crystal & space group & case & method & surface energy σ [J/m²] \\
\hline
orthorhombic PtSi & Pnma & (101) surface & r²SCAN & 1.4 \\
Pt4Si & P4/nmm & (113) surface & r²SCAN & 1.6 \\
LuPt$_{2}$Si & Pnma & (100) surface & r²SCAN & 1.7 \\